Calculated properties

## Σ3 (55-1)/(117)[1-10] asymmetric tilt grain boundary in fcc Cu, tension ⊥ GB, T = 0 K, fixed lateral cell, 53-site bicrystal, min. width 2.5 Å, GB–GB distance 13 Å, E<sub>cut</sub> 450 eV, ε vs. clean bicrystal length, tension > 0
r2SCAN results
normal stress σ at a strain of 14.25%: 14.4 GPa